Computed values

MnTiVO4 (Cm); r²SCAN (remark: not the ground state; doubtful: it includes the strain energy of another functional's geometry); formation energy: -2.57 eV per atom
orthorhombic Fe3Pd (Pmmn); HSE; formation energy: -0.13 eV per atom
Sb2S3 (R-3c); MACE-MPA-0 (machine-learned potential) (remark: doubtful: it relaxed to a cell whose proportions differ from the given one's by over 8%); formation energy: -0.18 eV per atom [experiment: Sb2S3 (amorphous, orange): formation enthalpy -36 kcal/mol, or -0.312 eV/atom (298 K)]
trigonal VHfPtSe6 (P3m1); r2SCAN+rVV10 (remark: doubtful: it includes the strain energy of another functional's geometry); formation energy: -0.92 eV per atom
tetragonal Ca4CuO5 (I4/m); GGA-PBEsol; formation energy: -2.49 eV per atom
orthorhombic Mn3Pd2Ni (Imma); PET-OMat-S (machine-learned potential); formation energy: -0.13 eV per atom
cubic BaNbF6 (Fm-3m); GGA-PBEsol; formation energy: -3.34 eV per atom
cubic Hf3Sn (Pm-3n); PET-MAD-S 1.6 (machine-learned potential); formation energy: -0.25 eV per atom
monoclinic Au2SnBi (Cm); PET-MAD-S 1.6 (machine-learned potential); formation energy: -0.06 eV per atom
triclinic MoSeTe (P1); LDA (remark: doubtful: it includes the strain energy of another functional's geometry); formation energy: -0.38 eV per atom
trigonal Ta2WMoCo8 (P3m1); GGA-PBEsol; formation energy: -0.15 eV per atom
NbRh (Pmma); HSE; formation energy: -0.55 eV per atom
rhombohedral Pb4GeS4Se (R3m); LDA (remark: doubtful: it includes the strain energy of another functional's geometry); formation energy: -0.64 eV per atom
orthorhombic Ba6Zn2CdIn3 (Immm); GGA-PBEsol; formation energy: -0.31 eV per atom
rhombohedral Mn2HgC (R-3m); r²SCAN; formation energy: -0.02 eV per atom
triclinic Ge20H46N2O2Zn2 (P-1); rVV10; formation energy: 0.05 eV per atom
orthorhombic Ti3Ir2NiAl2Si (Amm2); GGA-PBEsol; formation energy: -0.82 eV per atom
monoclinic SrP (C2/m); optPBE-vdW (remark: doubtful: it includes the strain energy of another functional's geometry); formation energy: -0.97 eV per atom
rhombohedral HfTi2W2N5 (R3m); GGA-PBEsol; formation energy: -1.16 eV per atom
TiRuSi (Pnma); PET-OMat-S (machine-learned potential); formation energy: -0.81 eV per atom
cubic Zr2PdZn (Fm-3m); LDA (remark: doubtful: it includes the strain energy of another functional's geometry); formation energy: -0.38 eV per atom
cubic CdYCu4 (F-43m); PET-MAD-S 1.6 (machine-learned potential); formation energy: -0.26 eV per atom
rhombohedral InGa6As7 (R3m); GGA-PBEsol; formation energy: -0.28 eV per atom
monoclinic CrTa4NbC6 (P2/m); LDA (remark: doubtful: it includes the strain energy of another functional's geometry); formation energy: -0.45 eV per atom